Simulation summary

r2SCAN meta-GGA gives MgMnMo2N4 [P2/c] a NN Mo–N separation of 2.11 Å, a NN Mn–N separation of 2.15 Å and a NN Mg–N separation of 2.18 Å.
r2SCAN shifted to the HSE06 gap predicts that Rb2PbTe3O12 [R-3m] has an index of refraction at 589 nm for light polarized perpendicular to the c-axis of 1.95 and a refractive index along the c axis at 589 nm of 1.94.
r2SCAN meta-GGA gives BaLa2PdO5 [P4/mbm] a Bader partial charge averaged over Ba sites of 1.56 e, a Bader partial charge averaged over La sites of 2.08 e, a Bader partial charge averaged over Pd sites of 0.73 e and a Bader partial charge averaged over O sites of -1.29 e.
r2SCAN+rVV10 shifted to the HSE06 gap gives RaEuBr4 [C2/c] a refractive index along the b axis at 589 nm of 1.81, a RI at 589 nm (almost normal to the bc plane) of 1.82 and a n (λ = 589 nm, E at 3° to c) of 1.98.
r2SCAN meta-GGA gives Zr2Mn3Ru [Cmcm] a net magnetization of 0.00 μB per atom.
r2SCAN meta-GGA gives Y5Tl3 [P63/mcm] a mass density of 7.49 g/cm^3.
r2SCAN+rVV10 predicts that C30H28N6NiO4S2 [P-1] has a m_e* of 6.00 m_0.
r2SCAN meta-GGA predicts that Y5ZnGa2 [I4/mcm] has a heat of formation of -0.48 eV atom⁻¹.
r2SCAN+U predicts that Mn2IrO6 [Pnnm] has a ħω_p of 0.30 eV, a root-mean-square Fermi velocity of 1.18 ×10⁵ m/s, a ρ_0 × λ of 734 ×10⁻¹⁶ Ω m², a minimum plasma frequency of 0.29 eV, a ħω_p (max) of 0.31 eV and a ρλ product along the best axis of 718 ×10⁻¹⁶ Ω m².
r2SCAN+U gives Ra2MnNpO6 [Fm-3m] a m_e* of 6.20 m_0.
r2SCAN+rVV10 predicts that Ni2AsTe2 [P6_3/mmc] has a Bader partial charge averaged over Ni sites of 0.07 e, a Bader partial charge averaged over As sites of -0.10 e and a Bader partial charge averaged over Te sites of -0.02 e.
r2SCAN meta-GGA predicts that Ti6MoGa [P-6m2] has an interband ε_2 at 0.5 eV of 69, an interband ε_2 at 0.75 eV of 58, an interband ε_2 at 1 eV of 55, an interband ε_2 at 1.25 eV of 54, an interband ε_2 at 1.5 eV of 36 and an interband ε_2 at 2 eV of 24.